When Ta2Ti3Nb4 [Fmmm] is calculated with PET-MAD-S 1.6 (machine-learned potential) (remark: doubtful: the cell and its end members may not have kept one structure), the excess enthalpy over a mechanical mixture of Fmmm Ta₅Nb₄ and Fmmm Ti₅Nb₄ is 4.448 meV per atom.